NbCr6SnGe5 (P-6m2)
functional: PBEsol
E_f: -0.05 eV/atom

Al2NiNb(110) surface (P4/mmm), thickness t = 6.0 Å
functional: PBEsol
work function Φ: 4.51 eV

AlTaTiN(11-20) surface (P-6m2), thickness t = 4.5 Å
functional: r²SCAN
avg. NN distance r_NN: 2.195 Å
slab thickness d between the centres of the outermost atoms: 2.977 Å
shortest interatomic distance: 1.940 Å

AuCs2Br7(100) surface (I4/mmm), thickness t = 4.0 Å
functional: PBEsol
conduction band minimum below the vacuum level: 5.08 eV

ZnHgTe2 (Pmn2_1), point defect Sb_Te (next to 3 Hg and 1 Zn), 1 of 16 replaced
functional: HSE06
remark: doubtful: it includes the strain energy of another functional's geometry
substitutional energy: 1.45 eV

Ru2BaBP (I4mm), point defect B_i^0, 25-site supercell, all Δμ = 0 relative to the elemental phases
functional: PBEsol
E_form: 1.85 eV

PtSi, slab model of the (101) surface, ≈8-Å-thick layer
functional: BEEF-vdW
work function Φ: 4.90 eV

Ti6CuAl2 (P-62m)
functional: LDA
remark: doubtful: it includes the strain energy of another functional's geometry
E_f: -0.18 eV/atom

YSi3 (I4/mmm), In substituting for Si (site 2 of 2), 1 in 24
functional: BEEF-vdW
electronic DOS in a window of about ±0.4 eV centered on the Fermi energy: 0.376 states/eV per atom

HfZrSn2Se8 (P3m1), Pb substituting for Sn (site 1 of 2), 1 in 6
functional: HSE06+D3(BJ)
theoretical largest gap near E_F: 0.687 eV
theoretical HOMO-LUMO energy gap ΔE_HL: 0.687 eV

Zn2AgSc (F-43m)
functional: PBEsol
E_f: -0.29 eV/atom

USeTe(110) surface (Pnma), thickness t = 7.3 Å
functional: LDA
work function Φ: 4.50 eV

Ta2W2S7Te (P3m1), Al substituting for W (next to 3 S and 3 Te), 1 in 8
functional: rVV10
substitutional energy: 1.58 eV

ScPd3Au3 (R-3), (10-11) surface, 11.8 Å film
functional: PBEsol
surface energy γ: 1.51 J/m^2

Ti2Co4Al3 (P-3m1), Sn substituting for Al (14-fold site), 1 in 12
functional: r²SCAN
remark: doubtful
substitutional energy: 1.41 eV

PtCoIr (I4mm), point defect Au_Ir, 1 of 18 replaced
functional: r²SCAN
remark: doubtful
cell length a: 2.703 Å
length of lattice vector c: 11.20 Å
mean distance between the dopant and its 12 nearest neighbours: 2.736 Å
volume change per atom: 0.513 %

ZnCu2IrSc4(10-10) surface (R-3m), thickness t = 6.6 Å
functional: r²SCAN
work function Φ: 3.43 eV

LaPt2Zn4 (P42/mnm), (001) surface, 10.5 Å film
functional: PBEsol
surface energy γ: 1.39 J/m^2

Ba2Pt (R-3m), (11-20) surface, 6.8 Å film
functional: r2SCAN+SOC
work function Φ: 2.29 eV

Sn3GeSi2 (I-4m2), neutral Ge vacancy, 30-atom cell, from the pure elements
functional: r²SCAN
E_form: 2.11 eV

FePdCl4 (I-4), point defect Fe_Pd^0, 24-site supercell, all Δμ = 0 relative to the elemental phases
functional: SCAN
remark: doubtful: it includes the strain energy of another functional's geometry
E_form: -0.74 eV

ZrCaLi2As4 (P4mm)
functional: optB88-vdW
electronic DOS in a window of about ±0.4 eV centered on the Fermi energy: 0.261 states/eV per atom

Al2GaP2Sb (Cm)
functional: PBEsol
V/N: 22.9 Å³/atom

Pd7Al3 (C2/m), (110) surface, 15.4 Å film
functional: r²SCAN
work function Φ: 4.59 eV